{"formula": "orthorhombic Hf2PtZn", "sg": "No. 38", "xc": "r2SCAN", "mean Bader atomic volume of hafnium [Å^3]": 14.8, "mean Bader atomic volume of platinum [Å^3]": 25.3, "mean Bader atomic volume of zinc [Å^3]": 18.7}